single gas-phase pair of neutral Al and Bi atoms, lowest state found, referenced to the free atoms | scalar-relativistic MP2 (remark: not checked against measurements; lacks spin-orbit coupling, which matters here) | interaction energy (1 Å apart) 137.8 eV | interaction energy (1.1 Å apart) 89.18 eV | interaction energy (1.2 Å apart) 58.84 eV | interaction energy (1.3 Å apart) 39.30 eV | interaction energy (1.4 Å apart) 26.31 eV | interaction energy (1.5 Å apart) 17.44 eV
an isolated pair of neutral S and Co atoms, lowest electronic state found, relative to the separate atoms | scalar-relativistic MP2 (remark: not checked against measurements; far from CCSD(T), as second order isn't enough) | interaction energy (1.2 Å apart) 18.12 eV
single gas-phase pair of neutral Sc and Re atoms, lowest state found, referenced to the free atoms | scalar-relativistic r2SCAN (remark: not checked against measurements) | interaction energy (0.3 Å apart) 8893.4 eV | interaction energy (0.35 Å apart) 5941.5 eV | interaction energy (0.4 Å apart) 4070.2 eV | interaction energy (0.45 Å apart) 2846.7 eV | interaction energy (0.5 Å apart) 2041.5 eV | interaction energy (0.6 Å apart) 1120.4 eV
single gas-phase pair of neutral O and Kr atoms, lowest state found, referenced to the free atoms | scalar-relativistic Hartree-Fock (remark: not checked against measurements) | interaction energy (1 Å apart) 45.09 eV | interaction energy (1.1 Å apart) 26.88 eV | interaction energy (1.2 Å apart) 16.43 eV | interaction energy (1.3 Å apart) 10.51 eV | interaction energy (1.4 Å apart) 7.217 eV | interaction energy (1.5 Å apart) 5.431 eV
single gas-phase pair of neutral Sr and Sb atoms, lowest state found, referenced to the free atoms | scalar-relativistic Hartree-Fock (remark: not checked against measurements) | interaction energy (2.2 Å apart) 4.573 eV | interaction energy (2.4 Å apart) 2.566 eV | interaction energy (2.6 Å apart) 1.187 eV | interaction energy (2.8 Å apart) 0.225 eV
an isolated pair of neutral Rh and Hf atoms, lowest electronic state found, relative to the separate atoms | scalar-relativistic LDA (remark: not checked against measurements) | interaction energy (0.35 Å apart) 10726.8 eV | interaction energy (0.4 Å apart) 7324.0 eV | interaction energy (0.45 Å apart) 5093.0 eV | interaction energy (0.5 Å apart) 3569.9 eV | interaction energy (0.6 Å apart) 1885.2 eV | interaction energy (0.7 Å apart) 1065.6 eV
single gas-phase pair of neutral P and Y atoms, lowest state found, referenced to the free atoms | scalar-relativistic ωB97M-V (remark: not checked against measurements) | interaction energy (1.8 Å apart) 1.434 eV | interaction energy (2 Å apart) -1.659 eV | interaction energy (2.2 Å apart) -2.714 eV
single gas-phase pair of neutral Mg and Hg atoms, lowest state found, referenced to the free atoms | scalar-relativistic Hartree-Fock (remark: not checked against measurements) | interaction energy (0.25 Å apart) 9088.9 eV | interaction energy (0.3 Å apart) 5833.9 eV | interaction energy (0.35 Å apart) 3938.0 eV | interaction energy (0.4 Å apart) 2758.0 eV | interaction energy (0.45 Å apart) 1976.0 eV | interaction energy (0.5 Å apart) 1439.7 eV
single gas-phase pair of neutral Ti and Tl atoms, lowest state found, referenced to the free atoms | scalar-relativistic Hartree-Fock (remark: not checked against measurements; lacks spin-orbit coupling, which matters here) | interaction energy (1 Å apart) 186.0 eV | interaction energy (1.1 Å apart) 124.0 eV | interaction energy (1.2 Å apart) 84.32 eV | interaction energy (1.3 Å apart) 58.20 eV | interaction energy (1.4 Å apart) 40.68 eV | interaction energy (1.5 Å apart) 28.74 eV
single gas-phase pair of neutral Tc and Sn atoms, lowest state found, referenced to the free atoms | scalar-relativistic CCSD(T) (remark: not checked against measurements) | interaction energy (1 Å apart) 240.1 eV | interaction energy (1.1 Å apart) 158.3 eV | interaction energy (1.2 Å apart) 104.9 eV | interaction energy (1.3 Å apart) 69.50 eV | interaction energy (1.5 Å apart) 30.44 eV | interaction energy (1.6 Å apart) 19.45 eV
single gas-phase pair of neutral Cl and Sr atoms, lowest state found, referenced to the free atoms | scalar-relativistic ωB97M-V (remark: not checked against measurements) | interaction energy (1.1 Å apart) 87.50 eV | interaction energy (1.2 Å apart) 59.50 eV | interaction energy (1.3 Å apart) 40.95 eV | interaction energy (1.4 Å apart) 28.21 eV | interaction energy (1.5 Å apart) 18.94 eV | interaction energy (1.6 Å apart) 12.07 eV
single gas-phase pair of neutral Ca and Cr atoms, lowest state found, referenced to the free atoms | scalar-relativistic MP2 (remark: not checked against measurements) | interaction energy (2.6 Å apart) 0.116 eV